DFT results

* Ta2MoReS8 (Cm), +1.2% biaxial strain in the (100) plane: DFT (PBEsol) (remark: doubtful) D(E) averaged from about 0.4 eV below to about 0.4 eV above EF 0.235 states/eV per atom